formula & theory & remark & result \\
\hline
cubic YZn(110) deposited on orthorhombic PtO$_{2}$(010) & r²SCAN+rVV10 with HSE06 band edges & this method failed a lab check: a barrier's change between two metals on one substrate & electron barrier height 1.04 eV; hole barrier height 1.07 eV \\
Y(0001)/1L ZrS$_{2}$ & r²SCAN+rVV10 & the sheet didn't stay whole & unrelaxed separation energy per unit area 3.21 J m-2; interfacial spacing 1.68 angstrom; work function Φ of the contact 3.32 eV; E$_{vac}$(with sheet) − E$_{vac}$(without sheet) 2.15 eV \\
Fm-3m MgSe(100) on P42/mnm SnO2(100) & r²SCAN+rVV10 with HSE06 band edges & - & valence band lineup (MgSe measured from SnO$_{2}$) 2.91 eV; conduction band lineup (MgSe measured from SnO$_{2}$) 2.59 eV \\
cubic MgAg(100) deposited on orthorhombic Ta$_{3}$I$_{7}$(001) & r²SCAN+rVV10 with HSE06 band edges & this method failed a lab check: a barrier's change between two metals on one substrate & electron barrier height 0.516 eV; hole barrier height 0.727 eV \\
VTe$_{2}$/1L WS$_{2}$ & r²SCAN+rVV10 & - & unrelaxed separation energy per unit area 0.280 J m-2; interfacial spacing 3.61 angstrom; work function Φ of the contact 4.84 eV; E$_{vac}$(with sheet) − E$_{vac}$(without sheet) 0.0435 eV \\
Fm-3m CaF2(111) on Fd-3m Ge(111) & r²SCAN+rVV10 with HSE06 band edges & - & valence band lineup (CaF$_{2}$ measured from Ge) -4.77 eV; conduction band lineup (CaF$_{2}$ measured from Ge) 4.05 eV \\
rhombohedral TlBiTe$_{2}$(10$\bar{1}$4)/trirutile MgSb$_{2}$O$_{6}$(100) heterointerface & r²SCAN+rVV10 with HSE06 band edges & - & valence band lineup (TlBiTe$_{2}$ measured from MgSb$_{2}$O$_{6}$) 3.32 eV; conduction band lineup (TlBiTe$_{2}$ measured from MgSb$_{2}$O$_{6}$) 0.246 eV \\
Ti$_{3}$C$_{2}$Cl$_{2}$/1L MoTe$_{2}$ & r²SCAN+rVV10 & - & unrelaxed separation energy per unit area 0.263 J m-2; interfacial spacing 3.63 angstrom; work function Φ of the contact 4.51 eV; E$_{vac}$(with sheet) − E$_{vac}$(without sheet) 0.0773 eV \\
a-HfO$_{2}$–Au$_{3}$Co interface & r2SCAN & a learned potential made the glass & work function of the metal surface exposed by separating the interface 5.07 eV; unrelaxed interfacial separation energy per unit area 0.692 J m-2 \\
tetragonal TaO$_{2}$(100) deposited on rhombohedral Al$_{2}$O$_{3}$(0001) & r²SCAN+rVV10 with HSE06 band edges & this method failed a lab check: a barrier's change between two metals on one substrate & electron barrier height 5.82 eV; hole barrier height 2.38 eV \\
rhombohedral NiS(10$\bar{1}$1)/orthorhombic Zr$_{3}$AlN(001) & r²SCAN+rVV10 & - & W$_{sep}$ 3.06 J m-2; minimum distance across the interface d$_{min}$ 2.26 angstrom; CPD 1.58 eV \\
delafossite CuCrO$_{2}$(1$\bar{1}$02)/tetragonal MgH$_{2}$(100) & r²SCAN+rVV10 & - & W$_{sep}$ 1.23 J m-2; minimum distance across the interface d$_{min}$ 1.69 angstrom; interface dipole Δ -0.0161 eV \\
TiSi2-type RuAl$_{2}$(001)/β-BaO$_{2}$H$_{2}$(10$\bar{1}$) heterointerface, lattice match 2 & r²SCAN+rVV10 with HSE06 band edges & - & valence band lineup (RuAl$_{2}$ measured from BaO$_{2}$H$_{2}$) 4.55 eV; conduction band lineup (RuAl$_{2}$ measured from BaO$_{2}$H$_{2}$) -1.33 eV \\
a-Al$_{2}$O$_{3}$–Sr$_{3}$Hf interface & r²SCAN with HSE06 band edges & a learned potential made the glass; doubtful & hole barrier height 4.97 eV \\
bcc Na(110)/hexagonal Ni$_{3}$N(10$\bar{1}$1) & r²SCAN+rVV10 & - & W$_{sep}$ 1.60 J m-2; minimum distance across the interface d$_{min}$ 2.40 angstrom; CPD -1.47 eV \\
a-Hf$_{0.8}$Y$_{0.2}$O$_{1.63}$N$_{0.18}$/GaN & dielectric-dependent PBE0 & a learned potential made the glass & calculated gate dielectric bandgap 5.12 eV \\